Crystal & System & Theory & Remark & Result \\
\hline
amorphous In-Ga-Zn oxide (In:Ga:Zn = 2:1:3) & In atom (bonded to 6 O at 2.05 to 2.22 Å), defect-free, quenched sample 7 & LAK on r2SCAN geometries & such values missed their lab check, which had only other elements; a learned potential made the glass & quadrupole coupling C_Q of ¹¹⁵In -158 MHz \\
amorphous In-Zn-O with In:Zn = 5:1 & In atom (bonded to 6 O at 2.09 to 2.49 Å), non-defective cell, melt-quench realization 5 & LAK on r2SCAN geometries & such values missed their lab check, which had only other elements; a learned potential made the glass & quadrupole coupling C_Q of ¹¹⁵In -182 MHz \\
non-crystalline In–Ga–Zn oxide with [In]:[Ga]:[Zn] = 1:2:1 & In atom (bonded to 5 O; 3.00 Å from the defect) at interstitial H (charge +1; as a hydroxyl; nearest metals Ga at 2.3 Å, Ga at 2.6 Å, In at 2.7 Å, Ga at 2.8 Å and In at 3.0 Å) & LAK on r2SCAN geometries & such values missed their lab check, which had only other elements; a learned potential made the glass & quadrupole coupling C_Q of ¹¹⁵In 367 MHz \\
amorphous In-Zn-O with In:Zn = 2:1 & In atom (bonded to 6 O; 2.86 Å from the defect) at interstitial H (charge +1; as a hydroxyl; nearest metals Zn at 2.4 Å, In at 2.6 Å, In at 2.8 Å, In at 2.9 Å and In at 3.0 Å) & LAK on r2SCAN geometries & such values missed their lab check, which had only other elements; a learned potential made the glass; the structure isn't a minimum in HSE06 & quadrupole coupling C_Q of ¹¹⁵In -181 MHz \\
amorphous In-Ga-Zn oxide (In:Ga:Zn = 5:1:6) & In atom (bonded to 5 O; 3.28 Å from the defect) at interstitial H (charge -1; as H on metal; nearest metals Zn at 1.6 Å, In at 2.0 Å, In at 3.3 Å, In at 3.3 Å and Zn at 3.4 Å) & DFT-r2SCAN & such values missed their lab check, which had only other elements; a learned potential made the glass; usually not the lowest form at this charge; the sign means little, as η is near 1 & quadrupole coupling C_Q of ¹¹⁵In -236 MHz; field-gradient asymmetry η 0.97 \\
non-crystalline In–Ga–Zn oxide with [In]:[Ga]:[Zn] = 3:1:2 & In atom (with a share of the trapped electrons; neighbours O at 2.08, 2.14, 2.19, 2.29 and 2.43 Å; nearest metal Ga at 2.85 Å; 2.31 Å from the defect) at an O vacancy (charge 0; the missing O was bonded to 3 In and 1 Ga; nearest metals In at 1.5 Å, Ga at 1.8 Å, In at 2.3 Å, In at 2.4 Å and Zn at 3.0 Å) & HSE06 on r2SCAN geometries & such values missed their lab check, which had only other elements; a learned potential made the glass; it may ionize in a larger cell & quadrupole coupling C_Q of ¹¹⁵In 258 MHz; field-gradient asymmetry η 0.43 \\
non-crystalline In–Ga–Zn oxide with [In]:[Ga]:[Zn] = 3:1:1 & In atom (bonded to 5 O; to 6 O without the defect; 2.91 Å from the defect) at interstitial H (charge -1; as a hydroxyl; nearest metals Zn at 2.5 Å, Ga at 2.7 Å, In at 2.7 Å, Zn at 2.7 Å and In at 2.9 Å) & DFT-r2SCAN & such values missed their lab check, which had only other elements; a learned potential made the glass; it may ionize in a larger cell; metals trap two of the electrons, and in HSE06 such forms are almost never as stable as charge +1 & quadrupole coupling C_Q of ¹¹⁵In -171 MHz; field-gradient asymmetry η 0.36 \\
amorphous In-Zn-O with In:Zn = 1:3 & In atom (bonded to 5 O at 2.09 to 2.25 Å), non-defective cell, melt-quench realization 7 & LAK on r2SCAN geometries & such values missed their lab check, which had only other elements; a learned potential made the glass & quadrupole coupling C_Q of ¹¹⁵In 278 MHz \\
amorphous In-Ga-O with In:Ga = 2:1 & In atom (bonded to 6 O; 3.79 Å from the defect) at interstitial H (charge -1; as a hydroxyl; nearest metals In at 2.5 Å, Ga at 2.7 Å, In at 2.8 Å, In at 2.8 Å and Ga at 2.9 Å) & DFT-r2SCAN & such values missed their lab check, which had only other elements; a learned potential made the glass; it may ionize in a larger cell; metals trap two of the electrons, and in HSE06 such forms are almost never as stable as charge +1; includes a lasting rearrangement of the glass & quadrupole coupling C_Q of ¹¹⁵In 169 MHz; field-gradient asymmetry η 0.85 \\
amorphous In-Ga-O with In:Ga = 1:1 & In atom (bonded to 5 O at 2.07 to 2.21 Å), non-defective cell, melt-quench realization 7 & LAK on r2SCAN geometries & such values missed their lab check, which had only other elements; a learned potential made the glass & quadrupole coupling C_Q of ¹¹⁵In 177 MHz \\
non-crystalline In–Ga–Zn oxide with [In]:[Ga]:[Zn] = 1:3:2 & In atom (bonded to 6 O; 3.83 Å from the defect) at an O vacancy (charge +2; the missing O was bonded to 1 In and 2 Ga; nearest metals Ga at 2.4 Å, In at 2.5 Å, Ga at 2.5 Å, Zn at 2.9 Å and Zn at 3.3 Å) & DFT-r2SCAN & such values missed their lab check, which had only other elements; a learned potential made the glass; the sign means little, as η is near 1 & quadrupole coupling C_Q of ¹¹⁵In 203 MHz; field-gradient asymmetry η 0.93 \\
amorphous In-Zn-O with In:Zn = 1:1 & In atom (bonded to 6 O; 3.98 Å from the defect) at an O vacancy (charge +2; the missing O was bonded to 4 In; nearest metals In at 2.2 Å, In at 2.3 Å, In at 2.4 Å, In at 2.8 Å and Zn at 3.2 Å) & HSE06 on r2SCAN geometries & such values missed their lab check, which had only other elements; a learned potential made the glass & quadrupole coupling C_Q of ¹¹⁵In -101 MHz \\